Simulation summary

3C-silicon carbide, substitutional Sc on the Si site, total magnetic moment 0 μB for q = +1 and 1 μB for q = 0 by hybrid DFT (HSE06) (remark: the spin is unsure; may be a broken-symmetry spin state) => mass-weighted displacement ΔQ between the charge states (+1/0) 1.19 amu^½ Å, largest displacement of an atom between the charge states (+1/0) 0.17 Å
monoclinic hafnium oxide in No. 14, substitutional N on the O site adjacent to substitutional N on the O site, on O bonded to 4 Hf at 2.20 Å on average and O bonded to 4 Hf at 2.20 Å on average, magnetization 0 μB per cell at charge 0 and 1 μB per cell at charge -1, not the lowest-energy form at charge 0 by DD-r2SCAN (remark: one charge is never the lowest (negative U)) => mass-weighted displacement ΔQ between the charge states (0/-1) 4.80 amu^½ Å, largest displacement of an atom between the charge states (0/-1) 0.43 Å
c-silicon, Li interstitial adjacent to an Au substitutional, total magnetic moment 3 μB for q = +1 and 2 μB for q = 0 by HISS (remark: the spin is unsure) => mass-weighted displacement ΔQ between the charge states (+1/0) 1.14 amu^½ Å, largest displacement of an atom between the charge states (+1/0) 0.06 Å